DFT results

α-cristobalite SiO2(101) surface with 2.4 OSi(CH3)3 and 2.4 OH groups per nm², reacted 3-hexyne (turned into C7H13 (with CH3 from the slab, on Si)), coverage = 0.61/nm2; r2SCAN on r2SCAN+rVV10 geometries (remark: one of several forms of this termination; other products may be lower); shift of the vacuum level by the adsorbate (relative to the adsorbate-free surface): -0.01 eV
amorphous Al2O3 surface with OH at an areal density of 7.2 nm⁻², intact adsorbed thiophene, coverage = 0.90/nm2; r2SCAN on r2SCAN+rVV10 geometries (remark: one small patch, and a learned potential made the glass; the surface is metastable, as it has a lower form; a bond of the surface opens); shift of the vacuum level by the adsorbate (relative to the adsorbate-free surface): -0.01 eV
hydroxylated monoclinic HfO2(-111), with 2.3 terminal OH and 2.3 bridging OH per nm², reacted NF3 (split into FN (on O) and 2 × F (on Hf)), coverage 0.76 per nm²; r2SCAN on r2SCAN+rVV10 geometries (remark: other products may be lower); shift of the vacuum level by the adsorbate (relative to the adsorbate-free surface): 0.39 eV